First-principles data

free-standing GeO2(101) thin film (rutile, P42/mnm, 6 cation layers), 2×1 cell (46 Å²), 1 O on each side, each exchanged for 2 Cl by r2SCAN+rVV10 (remark: not checked against measurements) -> mean bond length of Cl bound to 1 cation (at the face with the lower vacuum level) 2.15 Å, mean Bader charge of Cl bound to 1 cation (at the face with the lower vacuum level) -0.47 e, ⟨M–O⟩ bond length of 2-coordinated O at the lower-vacuum-level termination 1.79 angstrom, mean net Bader charge of O with 2 nearest-neighbor cations at the face with the lower E_vac -1.21 e, ⟨M–O⟩ bond length of 3-coordinated O at the lower-vacuum-level termination 1.93 angstrom, mean net Bader charge of O with 3 nearest-neighbor cations at the face with the lower E_vac -1.27 e